DFT-PBEsol predicts that Ca4TeSF4 (Cmmm, #65) (remark: doubtful: it relaxed to a cell whose proportions differ from the given one's by over 8%) has a m_e* of 1.46 mₑ. DFT-PBEsol gives the (001) surface of V4Pd5 (I4/mmm) (5.5 Å film) a surface formation energy of 2.22 J/m². DFT-r2SCAN predicts that a Zn_{Mn} center in MnCaF5 (C2/c, #15) (1/4 substitution) (remark: not the ground state) has a lattice parameter a of 8.877 Å, a b of 6.317 Å, a unit-cell parameter c of 7.717 Å, a mean dopant-site bond length (CN = 6) of 2.016 Å and a volumetric strain based on volume per atom of -3.689 %. DFT-HSE06 gives KB2PO6 (P-1, #2) a lattice parameter a of 4.542 Å, a b of 4.542 Å, a unit-cell parameter c of 6.539 Å, a crystallographic density D_x of 2.912 g/cm^3, a mean nearest-neighbour distance of 1.542 Å and an average distance d_avg from P to the 6 nearest atoms of 1.697 Å.